First-principles data

compound  case  functional  remark  result
bare TiN(100) surface  reaction Si2Cl6 → SiCl3* + SiCl3* at a full inhibitor layer of butanethiol (bound by BuSH → C4H9S* + ½ H2; 5.6 per nm²), less one molecule per cell,, 1.78 nm² surface unit cell  r²SCAN+rVV10  not checked against measurements; from a constrained structure, not a true saddle; the reference layer relaxed to a lower form  transition-state energy relative to the separated reactants 3.06 eV; activation barrier relative to the adsorbed state 3.49 eV; ΔETS, inhibited minus uninhibited surface, each at its best site 5.54 eV
amorphous HfO2 with 6.7 OH/nm²  reaction O-[C3H9Si]* + GaCl3 → O-GaCl2* + [C3H9Si]Cl at a full inhibitor layer of (dimethylamino)trimethylsilane (bound by SiMe3(NMe2) + H* → SiC3H9* + C2H7N; 2.5 per nm²), less one molecule per cell,, 1.19 nm² surface unit cell  ωB97M-V//r²SCAN+rVV10  not checked against measurements; one patch of a glass that a learned potential made  transition-state energy relative to the separated reactants 0.29 eV; E(adsorbed products) − E(separated reactants) -0.47 eV; reaction energy from the separated reactants to the separated products 0.12 eV
Si0.5Ge0.5(100)-(2×1) with the dangling bond of each dimer atom saturated by one H  reaction Ge-H* + MoOCl4 → Ge-MoOCl3* + HCl, 1.22 nm² surface unit cell  r²SCAN+rVV10  this method missed its lab check on barriers; one random arrangement of the alloy  transition-state energy relative to the separated reactants 0.07 eV
clean cobalt (0001) surface  reaction C4H9S* + H2 → BuSH + H* at a full inhibitor layer of butanethiol (bound by BuSH → C4H9S* + ½ H2; 6.1 per nm²), 1.47 nm² surface unit cell  RPBE//r²SCAN+rVV10  r2SCAN+rVV10 missed its lab check on layers' densities and losses; a higher saddle may lie on the way; a lower path may exist; the saddle may be that of another motion  transition-state energy relative to the separated reactants 1.44 eV; highest barrier measured from an on-path minimum 0.64 eV